{"compound": "W₇RuS₁₆", "space_group": "#38", "method": "rev-vdW-DF2", "D_calc [g/cm3]": 7.28, "formation energy with respect to competing phases [meV per atom]": 82}
{"compound": "purpurite (MnPO₄)", "method": "r2SCAN+U", "D_calc [g/cm3]": 3.76, "formation energy with respect to competing phases [meV per atom]": 5, "observed": "density = 3.4 g/cm³ (purpurite)"}
{"compound": "ScAgSe₂", "space_group": "#19", "method": "r2SCAN+rVV10", "D_calc [g/cm3]": 5.88, "formation energy with respect to competing phases [meV per atom]": 22, "E_coh per atom [eV/atom]": 4.46, "observed": "density = 5.33 g/cm³ (orthorhombic, AgErSe2 type, X-ray density)"}
{"compound": "Zn₃Rh₂Ba", "space_group": "#191", "method": "r2SCAN+rVV10", "D_calc [g/cm3]": 8.04, "formation energy with respect to competing phases [meV per atom]": 37, "E_coh per atom [eV/atom]": 3.53, "DOS at E_F [per eV per atom]": 0.25}
{"compound": "Zr5Rh2In4", "space_group": "Pbam", "method": "r2SCAN", "D_calc [g/cm3]": 8.23, "formation energy with respect to competing phases [meV per atom]": -37, "E_coh per atom [eV/atom]": 5.09, "DOS at E_F [per eV per atom]": 0.27}
{"compound": "BeZn₃S₄", "space_group": "#121", "method": "r2SCAN+rVV10", "D_calc [g/cm3]": 3.85, "E_coh per atom [eV/atom]": 3.68}
{"compound": "Ag₄Ir₃VS₈O₃₂", "space_group": "#2", "method": "r2SCANh", "D_calc [g/cm3]": 5.02, "formation energy with respect to competing phases [meV per atom]": 0}
{"compound": "B2 CoTi", "system": "without spin polarization", "method": "r2SCAN", "D_calc [g/cm3]": 6.90, "E_coh per atom [eV/atom]": 4.95, "DOS at E_F [per eV per atom]": 1.413}
{"compound": "Ge3TeSe2", "space_group": "P3m1", "method": "r2SCAN+D4", "D_calc [g/cm3]": 5.63, "formation energy with respect to competing phases [meV per atom]": 49}
{"compound": "Y₆C₂N", "space_group": "#12", "method": "LDA", "D_calc [g/cm3]": 5.04, "formation energy with respect to competing phases [meV per atom]": 9, "DOS at E_F [per eV per atom]": 1.17}
{"compound": "ilmenite-type ZnGeO₃", "method": "r2SCAN+rVV10", "D_calc [g/cm3]": 6.32, "formation energy with respect to competing phases [meV per atom]": 13, "E_coh per atom [eV/atom]": 4.68}
{"compound": "Y₃Ca", "space_group": "#194", "method": "r2SCAN", "D_calc [g/cm3]": 3.64, "formation energy with respect to competing phases [meV per atom]": 75, "E_coh per atom [eV/atom]": 3.54, "DOS at E_F [per eV per atom]": 0.79}